At the r2SCAN with spin–orbit coupling level, VNa<sub>3</sub>O<sub>3</sub>Se (R3c, #161) shows a valence spin splitting of 0.00 meV and a conduction spin splitting of 0.00 meV.
According to r²SCAN, Zn<sub>2</sub>Ni<sub>3</sub>Hf<sub>2</sub> (R-3m, #166) has a states at the Fermi level per eV per atom of its element (Hf 5d) of 0.54, a states at the Fermi level per eV per atom of its element (Ni 3d) of 0.37 and a states at the Fermi level per eV per atom of its element (Zn 3d) of 0.005.
At the r2SCAN+rVV10 level, Ca3GeSe4 (Pmm2) shows an electrons per atom (filled shells, Ge 4s) of 1.9, a band centre from the valence band top (filled shells, Ge 4s) of -6.66 eV, an electrons per atom (filled shells, Ge 4p) of 1.9, an electrons per atom (filled shells, Se 4p) of 5.2 and a band centre from the valence band top (filled shells, Se 4p) of -2.27 eV.
At the r²SCAN level, Cu<sub>4</sub>Dy<sub>3</sub>Ge<sub>4</sub> (Immm, #71) shows a shear modulus of 75.2 GPa, a Young's modulus of 183 GPa, a Poisson ratio of 0.22, a density of 8.98 g/cm³, a hydrostatic bulk modulus of 109 GPa and a universal anisotropy index of 0.10.